First-principles data

Task: estimate the PET-MAD-S 1.6 (machine-learned potential) result for MoSrSe3 [Pm-3m, cubic].
Answer: lowest zone-centre optic mode frequency (negative when imaginary) -43.29 cm⁻¹

Q: What does PET-OMat-S (machine-learned potential) give for Co3Cu2AgIn2 [R3m]?
A: The lowest zone-centre optic mode frequency (negative when imaginary) is 59.58 cm⁻¹.